## m-hafnium dioxide, C_O–F_i complex, charge 0, spin 1/2, on the O site with 3 Hf at a mean 2.08 Å, about C1 symmetry, nucleus: O with 1 C at 1.44 Å and 3 Hf at 2.11 to 2.21 Å, 1.44 Å from the atom with the most spin
HSE06 results
remark: a lower, rearranged state exists
p-orbital spin population in the atom's PAW sphere: 0.074 electrons

## 4H-carborundum [P63mc], point defect Ti_i, 4H polytype, charge +2, spin 1, about C3v symmetry, nucleus: Si with 4 C at 1.84 to 1.97 Å and 1 Ti at 2.52 Å, 2.52 Å from the atom with the most spin, mean of 3 alike
r²SCAN on HSE06 geometries results
remark: the isotropic part lacks core polarization
isotropic part of the ²⁹Si hyperfine tensor: 9.51 MHz
²⁹Si anisotropic hyperfine parameter b (with A∥ = a + 2b): 0.28 MHz

## polar orthorhombic Hf0.5Zr0.5O2 with Ce substituting for 6.25% of the cations, (111) film, -1% biaxial strain, Hf15Zr15Ce2O64 SQS cell, homogeneous polarization switching via Pbcm with O crossing the cation planes
r²SCAN+rVV10 results
average displacement of the anions with respect to the cations: 0.694 Å
anion effective charge Z_eff averaged over its displacement: -2.04 e

## gas-phase reaction FeCl⁻ → Fe⁻ + Cl
ωB97M-V//ωB97X-D3(BJ) results
remark: not checked against measurements
reaction energy for dissociation at 0 K: 4.98 eV

## C2H2 adsorbed on Ir(111), with a quarter layer of O in fcc hollows (2×2), coverage 0.98 per nm², intact
rev-vdW-DF2 results
remark: a bond of the surface opens
min. d(C–O), adsorbate C to surface O: 1.27 Å

## W(CO)6* + O* → W(CO)5* + CO2* on W(110)
harmonic transition-state theory on r²SCAN+rVV10//rev-vdW-DF2 results
remark: the same calculation in rev-vdW-DF2 missed its lab check on barriers; a lower minimum lies just before the saddle; DFT didn't follow the whole path
log10 of the site-normalized forward rate constant in s⁻¹ at unit coverages, 200 °C: 12.2
log10 of the site-normalized forward rate constant in s⁻¹ at unit coverages, 300 °C: 12.2
log10 of the site-normalized forward rate constant in s⁻¹ at unit coverages, 400 °C: 12.1

## orthorhombic tritantalum pentanitride, point defect Si_N, Wyckoff position 8f, coordinated by 4 Ta at 2.12 Å on average
r2SCAN results
remark: this charge state isn't settled
shortest Si–N bond length, q = +7: 1.76 Å
displacement of Si from the lattice site in charge state +7: 2.20 Å
shortest Si–N bond length, q = +5: 1.70 Å
displacement of Si from the lattice site in charge state +5: 2.83 Å
shortest Si–N bond length, q = +3: 1.71 Å
displacement of Si from the lattice site in charge state +3: 2.14 Å

## clean Si(001) 2×1, reaction Si2H6(g) → Si2H5* + H* (dissociative adsorption) at facing atoms of two dimer rows (bare Si and bare Si), A = 2.36 nm² per surface cell
r²SCAN+rVV10 results
remark: a state with two lone dangling bonds may have a lower, spin-polarized form
ΔE_ZPE of the product state, referenced to the separated reactants: 0.03 eV

## interstitial O at the coincidence interface of Al3Sc(111) with Ti(0001), one solute atom per 0.87 nm², matched at 1:4 surface cells, rotated by 0°, Ti strained by -1.6% and -1.6%
PBEsol results
remark: the same calculation in r2SCAN missed its lab check; an idealized interface, with no sites tried inside the Ti; the conductor would break within itself first
Rice-Wang change in cleavage work per impurity atom (negative when embrittling), impurity left on the Ti side of the cleaved interface: -1.48 eV

## H-transfer step from adsorbed SiHF3 to the Mo(110) surface, SiHF3* → SiF3* + H*
RPBE//rev-vdW-DF2 results
remark: not checked against measurements
ΔE_rxn (species adsorbed separately): -1.31 eV

## polar orthorhombic (Pca21) Hf0.5Zr0.5O2 with Mg on 3.12% of the cation sites and compensating vacancies on 1.56% of the O sites, biaxially strained (+3%) (111) film, one Zr16Hf15MgO63 special quasi-random supercell, monodomain state, direction 1 the long axis and direction 3 the polar axis, with P measured from fluorite
r²SCAN+rVV10 results
remark: not checked against measurements
stiffness matrix element C44: 70 GPa
stiffness matrix element C55: 42 GPa
stiffness matrix element C66: 85 GPa

## reaction Ni(acac)2* → Ni(CH3C(O)CC(CH3)O)(acac)* + H* on Al/Ni-terminated NiAl(110) precovered with 21.9 Ni per nm², 1.64 nm² cell, acac: acetylacetonate
harmonic transition-state theory on optB88-vdW//rev-vdW-DF2 results
remark: the same calculation in rev-vdW-DF2 missed its lab check on clean surfaces' barriers; the surface itself rearranges; the program warned about an electronic state; may be too fast, as any rise to the separated fragments isn't counted
log10 of the reaction probability per gas-surface collision at 300 °C: 0.0

## amorphous 5:1:3 indium-gallium-zinc oxide, Zn atom (bonded to 5 O; 3.97 Å from the defect) at an O vacancy (charge +2; the missing O was bonded to 1 Ga and 2 Zn; nearest metals Zn at 2.4 Å, Zn at 2.5 Å, Ga at 2.7 Å, In at 2.9 Å and Ga at 3.4 Å)
HSE06 on r²SCAN geometries results
remark: such values missed their lab check; a learned potential made the glass
QCC C_Q for Zn-67: 20.6 MHz

## the aqueous cleavage of the Si-Si bond of Si(SiH3)2(OH)-SiH3 (a cluster model of silicon) by H2F3⁻, 3 further explicit waters, etchant at 1 mol/L, associative path
PBE0-D3(BJ)/SMD//B3LYP-D4 results
remark: this method missed its lab check
Δ‡G at 25 °C (greatest increase from the reactants or any preceding local minimum): 83.3 kJ mol⁻¹
log10 of the reaction rate per bond in 1/s from the Eyring equation at 25 °C with 1 M etchant: -1.8

## amorphous InGaZnO4, Ga atom (bonded to 4 O; 3.34 Å from the defect) at an O vacancy (charge +2; the missing O was bonded to 3 In and 1 Zn; nearest metals Zn at 1.7 Å, In at 2.2 Å, In at 2.3 Å, Ga at 3.1 Å and Ga at 3.3 Å)
r2SCAN results
remark: not checked against measurements; a learned potential made the glass; includes a lasting rearrangement of the glass; without the cell's charged background, about 0.2 eV higher per unit of positive charge; with the core hole its sign may differ
initial-state ΔBE(Ga 1s) vs. the Ga mean in the defect-free film: -0.01 eV
initial-state chemical shift of the Ga 1s XPS binding energy from the same atom's defect-free value: 0.40 eV

## reaction Ta(CH3O)5(g) + 4 SiH3Cl(g) → TaSi2(s) + 2 SiCl2(g) + 5 CO(g) + 27/2 H2(g)
r²SCAN+rVV10//rev-vdW-DF2 results
remark: this method missed its lab check, putting depositions too far uphill
reaction energy (electronic): 14.47 eV
ΔrG at 200 °C, pi = 1 bar for every gas: 3.02 eV
ΔrG at 300 °C, pi = 1 bar for every gas: 1.09 eV
ΔrG at 400 °C, pi = 1 bar for every gas: -0.86 eV

## single gas-phase pair of neutral F and Sn atoms, fluorine projectile, tin target at rest, energies in the laboratory system, classical scattering by the repulsive branch of the lowest state identified
scalar-relativistic r²SCAN results
remark: not checked against measurements
stopping cross section due to elastic nuclear collisions at 116 eV: 89.1 eV Å²
stopping cross section due to elastic nuclear collisions at 348 eV: 159 eV Å²
stopping cross section due to elastic nuclear collisions at 1160 eV: 261 eV Å²
stopping cross section due to elastic nuclear collisions at 3480 eV: 363 eV Å²

## TiN (titanium mononitride) [Fm-3m], S bound to the N vacancy, S at a site neighboring 6 Ti
r2SCAN results
shortest S-Ti interatomic distance: 2.32 Å
distance from S to the nearest ideal N lattice site (vacant): 0.00 Å

## bare AlN(10-10), surface Al atom (bonded to 3 N, and to F of the adsorbate; 0.1 Å above the adsorbate-free surface's top heavy atom; Al-N 1.88 to 1.95 Å, Al-adsorbate F 1.66 Å; one of 2 alike) beside reacted WF6 (split into F4W (on Al and N) and 2 × F (on Al)), coverage 1.08 per nm²
HSE06 ΔSCF on r²SCAN+rVV10 geometries results
remark: its lab check passed, but had no case like this; its calibration, in a metal, may not carry over; other products may be lower
Al 2p3/2 core ionization energy (relative to the vacuum level of the surface with no adsorbate, calibrated using one experimental peak): 78.03 eV

## S-covered Ru(0001) at a coverage of 15.9 S atoms/nm², starting from the clean surface, reaction H2S(g) → S(surface) + H2(g), surface area of 0.76 nm² per cell
r²SCAN+rVV10 results
remark: this method missed its lab check; a rebuilt layer, which a real surface needn't reach
integral reaction energy at this coverage, averaged from zero coverage: -1.26 eV

## amorphous SiO2 with 4.1 OH per nm², reaction O-H* + RuO4 → O-RuO3(OH)*, 1.45 nm² cell, gas at 10 Pa
transition-state theory on optB88-vdW//r²SCAN+rVV10 results
remark: r2SCAN+rVV10 missed its lab check on sticking probabilities; one patch of a glass that a learned potential made; the slab has a lower form
kB T² d ln k/dT for the reaction from the adsorbed state at 250 °C: 1.09 eV
log10 of the rate constant from the adsorbed state in s⁻¹ at 250 °C: 0.5
log10 of the back-reaction rate constant in s⁻¹ at 250 °C: 12.1
log10(forward TOF / s⁻¹) at 250 °C, without the back reaction: -4.8

## clean copper (111) surface, (cyclopentadienyl)tris(dimethylamido)hafnium adsorbed on a full inhibitor layer of trichloro(propyl)silane (bound by Si(nPr)Cl3 → SiC3H7Cl2* + Cl*; 2.0 per nm²), less one molecule per cell,, A = 1.48 nm² per cell
rev-vdW-DF2//r²SCAN+rVV10 results
remark: not checked against measurements; the inhibitors move aside, over an unknown barrier
energy change on adsorption of the intact molecule (negative if bound): -1.30 eV

## gas-phase reaction MoCl5 → MoCl4 + Cl
a collision-limit estimate on CCSD(T)//PBE0-D3(BJ) results
remark: not checked against measurements
log10(k∞,max/s⁻¹) at 200 °C: -2.4
log10(k∞,max/s⁻¹) at 300 °C: 0.9
log10(k∞,max/s⁻¹) at 400 °C: 3.2

## α-aluminium oxide, Mg_Al–V_O complex, charge 0, spin 1/2, about C1 symmetry, nucleus: O with 4 Al at 1.85 to 2.00 Å, 1.96 Å from the atom with the most spin
DD-PBE0 on HSE06 geometries results
a_iso(¹⁷O): -37.0 MHz
¹⁷O anisotropic HFCC A_aniso (A∥ = A_iso + 2A_aniso): -5.66 MHz
oxygen-17 quadrupole coupling constant (QCC): 2.81 MHz
Voronoi spin population of the atom: 0.038 electrons

## the reactant complex of the gas-phase protolysis Al(CH3)2Cl + CH3OH → Al(CH3O)(CH3)2 + HCl, singlet
ωB97X-D3(BJ) results
Al–Cl separation for the bond that undergoes scission in the reaction: 2.16 Å
Al-Cl MBO (bond broken on reaction): 1.03
H–O separation for the bond that undergoes scission in the reaction: 0.97 Å
H-O MBO (bond broken on reaction): 0.93
separation of the aluminum and oxygen atoms between which the reaction forms a bond: 1.99 Å
Al-O Mayer bond order (bond formed by the reaction): 0.47

## gaseous FeH(CO)2⁺, triplet, cation of: dicarbonylhydridoiron
r²SCAN-D4//ωB97X-D3(BJ) results
remark: a ground state's spin is unsure; a structure keeps a stray imaginary mode
electronic energy of the quintet relative to the triplet: 0.54 eV

## YReB4 [Pbam], after r2SCAN structural relaxation, unit cell with c < a < b
PBEsol results
G/A (ballistic) across (111): 0.328 ×10¹⁵ S/m²

## single gas-phase pair of neutral Be and F atoms, collision: head-on, energy: CM frame, electronic state: lowest found
scalar-relativistic Hartree-Fock results
remark: not checked against measurements
internuclear separation at closest approach for E = 1000 eV: 0.1895 Å
internuclear separation at closest approach for E = 3000 eV: 0.0984 Å

## amorphous In-Ga-Zn oxide (In:Ga:Zn = 1:3:2), Ga atom (neighbours O at 1.83, 1.85, 1.85 and 1.88 Å; nearest metal Ga at 2.81 Å; 2.61 Å from the defect) at interstitial H (charge 0; as H on metal; nearest metals Zn at 1.8 Å, Ga at 2.4 Å, Ga at 2.6 Å, Ga at 3.1 Å and Ga at 3.3 Å)
LAK on r²SCAN geometries results
remark: a learned potential made the glass; this form is never the stable one in HSE06
Ns↑ − Ns↓ in the atom's PAW sphere: -0.001 electrons
p-orbital spin population in the atom's PAW sphere: -0.002 electrons
on-site d spin population (PAW sphere): 0.000 electrons

## GaSb (gallium(III) antimonide) [F-43m], glide on (111) with slip vector 1/2[1-10], glide-set plane
PBEsol on r²SCAN geometries results
remark: not checked against measurements
unstable stacking energy, atoms relaxed only perpendicular to the fault plane: 2534 mJ/m²

## gas-phase abstraction Ru(C6H6)(chd) + OH → Ru(cyclo[CH2CHCHCHCHCH])(C6H6) + H2O, chd: 1,3-cyclohexadiene
transition-state theory with Eckart tunneling on PBE0-D3(BJ)//ωB97X-D3(BJ) results
remark: not checked against measurements; in ωB97M-V at 300 °C it's limited by collisions, so only an upper bound; part of the path wasn't followed, so the barrier may be higher; overstated, as the saddle lies below the reactants
common logarithm of the high-pressure limiting rate coefficient in cm³ molecule⁻¹ s⁻¹ at 100 °C: -9.3
common logarithm of the high-pressure limiting rate coefficient in cm³ molecule⁻¹ s⁻¹ at 200 °C: -9.2
common logarithm of the high-pressure limiting rate coefficient in cm³ molecule⁻¹ s⁻¹ at 300 °C: -9.2
common logarithm of the high-pressure limiting rate coefficient in cm³ molecule⁻¹ s⁻¹ at 400 °C: -9.2

## threefold-coordinated Si atom with one dangling bond and three Si neighbours, near the interface between HfO2 and Si(001), 0.6 Å into the Si from interface 1, the upper (001) face of Si against HfO2, total charge 0, reaction: Si• + H2 → Si-H + H
RPBE results
remark: one path at one site in one model; the released atom ends up bonded, not free; the same calculation in HSE06 missed its lab check
Ea (forward): 1.02 eV
back-reaction barrier, Eb,rev: 0.75 eV
energy of reaction (final minus initial state): 0.26 eV